At the r²SCAN+U level, the neutral point defect V_Si in liebenbergite (dinickel orthosilicate) (at the Si-rich extreme) shows a variation of the total magnetic moment of 4 μB.
According to r²SCAN+rVV10, a (-113)-oriented surface of C26H22Bi2Br6S4 (P-1) (H termination above H2S) has a surface energy γ of 0.18 J/m².
According to r²SCAN, a self-trapped electron in NaBH4 (P42/nmc) (remark: no self-trapped carrier was found) has an E_trap of 0.00 eV.
According to r²SCAN with HSE06 band edges, Sc on Mg's site in Mg2Si (Fm-3m) (in the growth that favours it most) (remark: further charges may be stable) has an E_f(q = +1, EF = E_VBM) of 0.13 eV and an E_f(q = 0, EF = E_VBM) of 0.68 eV.
At the r²SCAN level, the neutral point defect V_O in BaW2TeO9 (P21) (2a site (0.04, 0.48, 0.83), O-rich conditions) shows a ΔEf of 3.19 eV.
At the r²SCAN level, a random solid solution of Lu2Ru1.5Sn0.5O7 (Fd-3m) shows a formation energy of -2.51 eV per atom.
At the r²SCAN level, the (001) surface of Na2H4Te2O7 (P-1) (ending in NaO over O) shows an isotropic part of the surface stress tensor (positive for tension) of -0.4 N/m.
At the HSE06 level, a (110)-oriented surface of Ag3Hg2In3Te8 (P-4) (AgHg2InTe4 termination above Ag2In2Te4, from the bulk band edges) shows an EA of 4.73 eV.
At the r²SCAN+rVV10 level, the (001) surface of V2P4S13 (P-1) (ending in P over S and 2 S) shows an isotropic part of the surface stress tensor (positive for tension) of 0.3 N/m.
According to r²SCAN, a (101)-oriented surface of PbFCl-type zirconium oxide sulfide (S termination above O, from the bulk band edges) has an ionisation energy of 6.43 eV.
According to r²SCAN with HSE06 band edges, the point defect Zn_i in ZnRhF5 (C2/c) (remark: further charges may be stable) has a PL FWHM (300 K, hole capture, initial charge +1) of 0.53 eV.
According to r²SCAN, a neutral Bi vacancy in BiTa7O19 (P-6c2) (Bi-rich) has an unrelaxed E_form of 9.14 eV and a variation of the total magnetic moment of 1 μB.
At the HSE06 level, the Si_Hf–H_i complex in zircon-type hafnium(IV) silicate (remark: some electrons of Si_Hf–H_i(-3) may be the host's own) shows a binding energy (> 0 is attractive) for Si_Hf (q = -2) + H_i (q = -1) -> (Si_Hf–H_i) (q = -3) of -0.16 eV.
At the r²SCAN level, a (131)-oriented surface of LiLa4CuO8 (Cmmm) (a half layer of O termination above 2 La) shows an isotropic part of the surface stress tensor (positive for tension) of 0.5 N/m.
According to r²SCAN+rVV10 with HSE06 band edges, the point defect V_Sb in Ga2AlSb3 (I-4m2) (2c site (0, 0.5, 0.25)) (remark: further charges may be stable) has a number of singly occupied orbitals in the +1 charge state of 0.00, a number of singly occupied orbitals in the 0 charge state of 1, a number of singly occupied orbitals in the -1 charge state of 0.00 and a number of singly occupied orbitals in the -3 charge state of 0.00.
At the r²SCAN+rVV10 level, a (001)-oriented surface of HoZrSb (I4/mmm) (Ho termination above Sb) shows a change in distance of the outermost Ho atoms from the slab midplane on relaxation of -0.20 Å.
At the r²SCAN with HSE06 band edges level, the point defect Mg_Mo in double perovskite strontium magnesium molybdenum oxide (I4/m) (under the most favorable growth conditions for the defect) (remark: further charges may be stable) shows an E_f(q = -1, EF = E_VBM) of 6.46 eV, an E_f(q = -2, EF = E_VBM) of 8.07 eV, an E_f(q = -3, EF = E_VBM) of 9.81 eV and an E_f(q = -4, EF = E_VBM) of 11.96 eV.
According to r²SCAN, a (100)-oriented surface of Hf3SiO8 (P-43m) (2 O termination above HfSi, from the bulk band edges) has an EA of 3.22 eV.
According to r²SCAN+rVV10, a (10-14)-oriented surface of ordered Sr0.5Ca0.5Se (R-3m) (SrCaSe2 termination above SrCaSe2, from the bulk band edges) has an EA of 2.34 eV.
According to r²SCAN, the (001) surface of L10 PdZn (P4/mmm) (ending in half a plane of Zn over Pd) has a work function Φ of 4.09 eV.
At the r²SCAN level, the (001) surface of Ta5B6 (Cmmm) (ending in Ta3B2 over Ta2B4 and, on the other side, ending in Ta2B4 over Ta3B2) shows a γ_avg of 4.06 J/m² and a mean direction-averaged surface stress (tensile positive) of 2.4 N/m.
At the HSE06 level, the point defect In_Ga in InGaS3 (Cmc21) shows a (+2/0) thermodynamic transition level above the valence band edge of 0.17 eV and a (+2/0) thermodynamic transition level below the conduction band edge of 2.61 eV.
At the r²SCAN level, the dilute point defect B_Ge in hafnium digermanide (Cmcm) (remark: with a chemical potential of -0.06 eV for the replaced atom) shows a heat of solution ΔH_sol from the pure element of 0.56 eV.
According to r²SCAN, the neutral point defect V_Ti in BST 50/50 (P4/mmm) (at the Ti-rich extreme) has a ΔEf of 13.76 eV.